Compound, Space group, System, Functional, Average volume per atom [Å³/atom]
Hf2S, P63/mmc, -1.2% biaxial strain in the (10-10) plane, MACE-MPA-0 (machine-learned potential), 19.3
Fe7Ni, Im-3m, -, DFT-PBEsol, 11.0
SrHN, Cmcm, -, MACE-MPA-0 (machine-learned potential), 15.3
KRbAl2Si2, "P4mm, tetragonal", -, DFT-PBEsol, 25.5